First-principles data

## (2-1-11) LiCu3AlSbO6 surface (P312, #149)
DFT-r2SCAN results
remark: may be polar
surface energy: 1.24 J/m²

## (010) Cu2CoGe surface (Pmmn, #59), slab: large
RPBE results
adsorption energy of H by RPBE: -0.47 eV
adsorption energy of S by RPBE: -1.06 eV
adsorption energy of H less that of S by RPBE: 0.60 eV

## ordered Ge0.125Si0.875 (R3m, #160)
DFT-r2SCAN results
theoretical band gap: 0.73 eV

## (10-12) V2Mn3As3 surface (P63/mcm, #193)
r2SCAN+rVV10 results
surface energy: 0.97 J/m²

## Zr4NiGe (I422, #97)
DFT-PBEsol results
formation energy: -0.54 eV per atom

## beta-nickel monoaluminide
DFT-r2SCAN results
mean energy of a set of vacancies: 0.96 eV

## (01-12) alpha-iron sesquioxide surface (R-3c, #167), slab: large
the study of adsorption in HSE06+D4 (starting from r2SCAN's structures) results
adsorption energy of OH by HSE06+D4: 1.65 eV

## Ba5(BO3)3Br (Pnma, #62)
an estimate of Ce³⁺'s light (r2SCAN+U ΔSCF and a learned potential's force constants, scaled to measurement) results
estimated energy of Ce³⁺'s 5d-4f emission: 3.43 eV

## tellurium(VI) oxide (Cmcm, #63)
r2SCAN for the defects, against the other code's G0W0 band edges results
p-type doping limit above G0W0's valence-band top: 1.62 eV
n-type doping limit below G0W0's conduction-band bottom: -1.97 eV

## CdAu2O4 (I41/a, #88)
r2SCAN+rVV10 results
shear modulus: 52 GPa
Young's modulus: 138 GPa

## Al2Th4N3 (P-3m1)
DFT-PBEsol results
shear modulus: 48 GPa
Young's modulus: 127 GPa

## Mg2Pd6B (P-62m), neutral Mg vacancy
DFT-r2SCAN results
change of the net moment by a vacancy: 0.00 μB

## β-HfB2O5, ion: Cu, by: interstitial, directions: 1
a search for hops corrected in HSE06 (with a learned potential, which alone relaxed some or all structures) results
migration barrier for interstitial Cu along the easiest path, by HSE06: 4.24 eV

## (13-3) K3Na2Ag3Sn4O12 surface (C2/m, #12)
DFT-r2SCAN results
surface energy: 0.81 J/m²

## Cs4Bi2O5 (C2/m, #12)
r2SCAN+rVV10 results
formation energy: -1.48 eV per atom

## Mg17Hg12 (I-43m, #217)
DFT-r2SCAN results
formation energy: -0.13 eV per atom